DFT results

With rev-vdW-DF2, we obtain for an ordered monolayer of the alcohol C8H18O (R-OH → RO* + ½ H2, R = octyl) on clean molybdenum (110) surface (molecular coverage 4.77 nm⁻², 1 per periodic cell) (remark: this kind of calculation missed its lab check; such tilts were far too large) a tail tilt angle θ from the surface normal of 34 degrees.

Calculations on an ordered monolayer of the phosphonic acid C18H39O3P (R-PO(OH)2 → RPO3H* + ½ H2, R = octadecyl) on clean copper (110) surface (molecular coverage 3.72 nm⁻², 1 per periodic cell) with rev-vdW-DF2 (remark: this kind of calculation missed its lab check; such tilts were far too large) yield a tail tilt angle θ from the surface normal of 49 degrees.

With rev-vdW-DF2, we obtain for an ordered monolayer of the alkyne C8H6 (R-C≡CH → RCC* + ½ H2, R = phenyl) on clean TiN(100) (molecular coverage 3.74 nm⁻², 1 per periodic cell) (remark: this kind of calculation missed its lab check; such tilts were far too large) a tail tilt angle θ from the surface normal of 57 degrees.

Calculations on an ordered monolayer of the alcohol C10H5F17O (R-OH → RO* + ½ H2, R = 1H,1H,2H,2H-perfluorodecyl) on clean platinum (111) surface (molecular coverage 3.75 nm⁻², 1 per periodic cell) with rev-vdW-DF2 (remark: this kind of calculation missed its lab check; such tilts were far too large) yield a tail tilt angle θ from the surface normal of 28 degrees.

Calculations on an ordered monolayer of the amine C8H19N (R-NH2 → RNH2*, R = octyl) on clean niobium (110) surface (molecular coverage 4.34 nm⁻², 1 per periodic cell) with rev-vdW-DF2 (remark: this kind of calculation missed its lab check; such tilts were far too large) yield a tail tilt angle θ from the surface normal of 33 degrees.

With rev-vdW-DF2, we obtain for an ordered monolayer of the carboxylic acid C11H5F17O2 (R-COOH → RCOO* + ½ H2, R = 1H,1H,2H,2H-perfluorodecyl) on clean iridium (111) surface (molecular coverage 2.62 nm⁻², 1 per periodic cell) (remark: this kind of calculation missed its lab check; such tilts were far too large) a tail tilt angle θ from the surface normal of 51 degrees.

With rev-vdW-DF2, we obtain for an ordered monolayer of the amine C8H19N (R-NH2 → RNH2*, R = octyl) on bare β-Mo2N(001) (molecular coverage 5.54 nm⁻², 1 per periodic cell) (remark: this kind of calculation missed its lab check; r2SCAN+rVV10's magnetism here may be an artefact; such tilts were far too large) a tail tilt angle θ from the surface normal of 22 degrees.

With rev-vdW-DF2, we obtain for an ordered monolayer of the sulfonic acid C10H5F17O3S (R-SO3H → RSO3* + ½ H2, R = 1H,1H,2H,2H-perfluorodecyl) on clean cobalt (0001) surface (molecular coverage 2.72 nm⁻², 1 per periodic cell) (remark: this kind of calculation missed its lab check; such tilts were far too large) a tail tilt angle θ from the surface normal of 47 degrees.

Calculations on an ordered monolayer of the silanetriol C10H7F17O3Si (O-H* + R-Si(OH)3 → O-Si(OH)2R* + H2O, R = 1H,1H,2H,2H-perfluorodecyl) on monoclinic HfO2(001) hydroxylated to 7.6 bridging OH nm⁻² (molecular coverage 3.79 nm⁻², 1 per periodic cell) with rev-vdW-DF2 (remark: this kind of calculation missed its lab check; such tilts were far too large; the silanes aren't cross-linked) yield a tail tilt angle θ from the surface normal of 17 degrees.

Calculations on an ordered monolayer of the phosphonic acid C18H39O3P (R-PO(OH)2 → RPO3H* + H*, R = octadecyl, H* on a surface anion) on bare β-Ga2O3(010) (molecular coverage 1.46 nm⁻², 1 per periodic cell) with rev-vdW-DF2 (remark: this kind of calculation missed its lab check; such tilts were far too large; protons moved, so the layer isn't quite the equation's product) yield a tail tilt angle θ from the surface normal of 75 degrees.